CoCp(CO)2 adsorbed on Si(100)-(2×1), with one F on each dimer atom, 0.85 intact molecules per nm²; RPBE-D3//r²SCAN+rVV10 (remark: not checked against measurements; at best metastable, as a reacted form is lower in r2SCAN+rVV10); adsorption energy (negative if bound): -0.43 eV
WF6 adsorbed on dried amorphous SiO2, with strained, exposed Si and 1.4 free OH per nm², coverage 0.69 per nm², intact; ωB97M-V//r²SCAN+rVV10 (remark: the same calculation in r2SCAN+rVV10 missed its lab check; one small patch, and a learned potential made the glass; the surface is metastable, as it has a lower form; at best metastable, as a reacted form is lower in r2SCAN+rVV10); adsorption energy (negative if bound): -0.51 eV
dicobalt hexacarbonyl tert-butylacetylene adsorbed on bare Ge(100), with buckled dimers (p(2×2)), coverage 0.78 per nm², intact; r²SCAN+rVV10 (remark: this method missed its lab check; partly dissociated, with a bond stretched by over 18%); adsorption energy (negative if bound): -1.71 eV
SiCl₃N(CH₃)₂(ads) on the mixed Si–Ti termination of C54-TiSi₂(131) (unit cell edges a < b < c); RPBE//rev-vdW-DF2 (remark: the same calculation in rev-vdW-DF2 missed its lab check); adsorption energy E_ads (negative = bound): 0.19 eV; formation energy referenced to gas-phase CH₄, NH₃, SiH₄, HCl and H₂: 0.00 eV
H₂ adsorbate on TaSi₂(101̄2), Si-terminated; optB88-vdW//rev-vdW-DF2 (remark: the same calculation in rev-vdW-DF2 missed its lab check); adsorption energy E_ads (negative = bound): -0.07 eV
O2 adsorbed on Ru(0001) precovered with 2.0 tmm per nm², 1.02 nm² cell, tmm: trimethylenemethane; optB88-vdW//rev-vdW-DF2 (remark: the same calculation in rev-vdW-DF2 missed its lab check on clean surfaces; an adsorbed state may be short-lived; it may split as it lands); adsorption energy E_ads (negative = bound): -2.47 eV
SiH₃N(CH₃)₂ on Si-terminated RhSi(011) in the MnP structure, indexed with b < a < c; RPBE//rev-vdW-DF2 (remark: the same calculation in rev-vdW-DF2 missed its lab check; some starts fell apart, so it may be short-lived); adsorption energy E_ads (negative = bound): -0.62 eV; energy of formation from CH₄(g), NH₃(g), SiH₄(g) and H₂(g): 1.51 eV
W(NtBu)2(NMe2)2 adsorbed on TiN(111), with a full layer of O in the places of the next N, and H on one O in three, 0.62 intact molecules per nm²; rev-vdW-DF2 (remark: not checked against measurements; an idealized termination; at best metastable, as a reacted form is lower in r2SCAN+rVV10); adsorption energy (negative if bound): -1.14 eV
N₂ on Rh(111) with 6.0 preadsorbed N atoms per nm², 1.01 nm² of surface per periodic cell; optB88-vdW//rev-vdW-DF2 (remark: the same calculation in rev-vdW-DF2 missed its lab check on clean surfaces; the layer has a lower arrangement that the search missed); adsorption energy E_ads (negative = bound): -0.57 eV; change in adsorption energy relative to the clean surface (positive = weaker binding): 0.06 eV
ClF3 adsorbed on β-Si3N4(0001) with 6.0 F and 6.0 NH per nm², coverage 0.67 per nm², intact; RPBE-D3//r²SCAN+rVV10 (remark: not checked against measurements); adsorption energy (negative if bound): -0.27 eV
Zr(NMe2)4 adsorbed on bare NiAl(110), 1.08 intact molecules per nm²; vdW-DF2 (remark: the same calculation in r2SCAN+rVV10 missed its lab check); adsorption energy (negative if bound): -1.48 eV
SiMe3(NMe2) adsorbed on hydroxylated monoclinic ZrO2(-111), with 4.5 bridging OH per nm², 0.75 intact molecules per nm²; ωB97M-V//r²SCAN+rVV10 (remark: not checked against measurements; a bond of the surface opens); adsorption energy (negative if bound): -1.07 eV